Simulation summary

Calculations on mercury cadmium selenide (HgCd$_{2}$Se$_{3}$) (space group Cc) with r²SCAN yield a mean atomic volume of 29.1 Å³ per atom.
Calculations on Tl$_{4}$SbBi$_{3}$ (space group P$\bar{4}$3m) with LDA yield a density of states within about 0.2 eV of the Fermi energy of 0.168 states/eV per atom.
Calculations on potassium sodium copper selenide (KNaCu$_{2}$Se$_{2}$) (space group P$\bar{3}$m1) with PET-OMAD-S+D3(BJ) (machine-learned potential) yield a lowest Γ-point phonon frequency excluding acoustic modes (imaginary reported as negative) of 61.01 cm^-1.
With PET-OMat-S (machine-learned potential), we obtain for strontium lead sulfide (SrPb$_{5}$S$_{6}$) (space group C2/m) a lowest Γ-point phonon frequency excluding acoustic modes (imaginary reported as negative) of 43.87 cm^-1.
Calculations on La$_{4}$CSeS$_{2}$ (space group P2/m) with r²SCAN yield an average nearest-neighbor distance at the 6-coordinate La site of 2.946 angstrom.
Calculations on La$_{2}$Ru$_{3}$Fe intermetallic (space group R$\bar{3}$m) with GGA-PBEsol yield a C13 of 117.7 GPa, a C33 of 189.1 GPa, a C44 of 12.78 GPa, a maximum local spin moment of 2.379 Bohr magnetons, a polycrystalline Poisson's ratio ν (Hill average) of 0.451 and a polycrystalline P-wave velocity of 4.080 km/s.
Calculations on HfSnS2Te2 (space group P3m1) (+1% uniaxial strain along [11-20]) with r2SCAN+D3(BJ) yield a ⟨ε$_{⊥}$⟩ of -0.279 %.
With mBEEF, we obtain for cesium scandium cadmium fluoride (CsScCdF$_{6}$) (space group P312) a mean atomic volume of 20.9 Å³ per atom.